First-principles data

GGA-PBEsol run on Ti5AlPb2 (space group I4/mcm), (101) face, 6.9 Å thick layer finished: work function Φ = 3.81 eV
HSE06 run on Ba3Pd3Cu (space group C2/m), (001) face, 14.9 Å thick layer finished: work function Φ = 2.40 eV
HSE06 run on RuCo4Ni (space group Amm2), (110) face, 6.4 Å thick layer finished: work function Φ = 4.41 eV
r2SCAN+D3(BJ) run on SbP (space group R3m), isolated sheet, thickness of 5 layers (remark: doubtful) finished: work function Φ = 3.78 eV